DFT results

crystal; space group; case; functional; result
S₆Te₂Zr; C2/m; -3% (001) biaxial strain; r²SCAN+D3(BJ); "longest distance from Zr to its first shell of neighbours 2.580 Å; strain normal to the (001) plane 1.346 %"
HfZrO₄ (hafnium zirconate); Pc; +0.5% (001) biaxial strain; r2SCAN; "longest distance from Zr to its first shell of neighbours 2.270 Å; strain normal to the (001) plane -0.340 %"
F₅KZr; Immm; -1.5% (001) biaxial strain; r2SCAN; "longest distance from Zr to its first shell of neighbours 2.063 Å; strain normal to the (001) plane 0.107 %"
ZrSi2; Cmcm; -; r2SCAN; longest distance from Zr to its first shell of neighbours 2.981 Å
HfZrSnS6; Cm; -1% biaxial strain in the (001) plane; r²SCAN+D3(BJ); "longest distance from Zr to its first shell of neighbours 2.638 Å; strain normal to the (001) plane 0.552 %"
Cu₂Te₃Zr; C2/m; at p = 8 GPa; r2SCAN; "longest distance from Zr to its first shell of neighbours 2.974 Å; change in volume -12.37 %"
Rh₁₀ScZr; C2/m; under uniaxial strain of -2.25% in the [100] direction; r2SCAN; "longest distance from Zr to its first shell of neighbours 2.825 Å; mean transverse strain 0.825 %"
S₂Se₄Sn₂Zr; C2/m; at p = 0.5 GPa; r²SCAN+D3(BJ); "longest distance from Zr to its first shell of neighbours 2.733 Å; change in volume -1.796 %"
Se₄TiZr; P2/m; +3% (100) biaxial strain; rVV10; "longest distance from Zr to its first shell of neighbours 2.731 Å; strain normal to the (100) plane -1.884 %"
AsBaO₈PZr; Cm; -1.6% (001) biaxial strain; r2SCAN; "longest distance from Zr to its first shell of neighbours 2.103 Å; strain normal to the (001) plane 1.089 %"
ZrS₃ (zirconium trisulphide); P2₁/m; under uniaxial strain of +0.75% in the [100] direction; r²SCAN+D3(BJ); "longest distance from Zr to its first shell of neighbours 2.735 Å; mean transverse strain -0.098 %"
CuBiZrS4; Imma; at 1 GPa; r2SCAN; "longest distance from Zr to its first shell of neighbours 2.607 Å; change in volume -1.347 %"
HfZrTiS6; Cm; +1.2% uniaxial strain along [010]; r²SCAN+D3(BJ); "longest distance from Zr to its first shell of neighbours 2.580 Å; mean transverse strain -0.212 %"
Ba₂O₆YZr; C2/m; -1.2% (001) biaxial strain; r2SCAN; "longest distance from Zr to its first shell of neighbours 2.097 Å; strain normal to the (001) plane 1.075 %"
Mg2HfZrN4; P2/m; +2.4% biaxial strain in the (010) plane; r2SCAN; "longest distance from Zr to its first shell of neighbours 2.256 Å; strain normal to the (010) plane -0.788 %"
MgNZr₃; Pmmm; at p = 12 GPa; r2SCAN; "longest distance from Zr to its first shell of neighbours 2.213 Å; change in volume -9.354 %"
β-zirconium(IV) molybdate; -; under uniaxial strain of -1.5% in the [001] direction; r2SCAN; "longest distance from Zr to its first shell of neighbours 2.278 Å; mean transverse strain 0.379 %"
ZrTiTe4; C2/m; +1.2% uniaxial strain along [100]; rVV10; "longest distance from Zr to its first shell of neighbours 2.915 Å; mean transverse strain -0.264 %"
HfV₁₀Zr; C2/m; +1.6% (001) biaxial strain; r2SCAN; "longest distance from Zr to its first shell of neighbours 3.133 Å; strain normal to the (001) plane -2.124 %"
Ga₄HfPt₂Zr; Amm2; at p = 8 GPa; r2SCAN; "longest distance from Zr to its first shell of neighbours 3.504 Å; change in volume -4.491 %"
S₈SnTi₂Zr; P2/m; +0.75% (001) biaxial strain; r²SCAN+D3(BJ); "longest distance from Zr to its first shell of neighbours 2.583 Å; strain normal to the (001) plane -0.434 %"
Ba₂LaO₆Zr; C2/m; under uniaxial strain of -0.8% in the [010] direction; r2SCAN; "longest distance from Zr to its first shell of neighbours 2.112 Å; mean transverse strain 0.212 %"
TiZr2S2Se4; C2/m; +2.25% biaxial strain in the (010) plane; rVV10; "longest distance from Zr to its first shell of neighbours 2.725 Å; strain normal to the (010) plane -0.660 %"
Ba₂Li₂S₅Zr; C2/m; +0.5% (001) biaxial strain; r2SCAN; "longest distance from Zr to its first shell of neighbours 2.670 Å; strain normal to the (001) plane -0.470 %"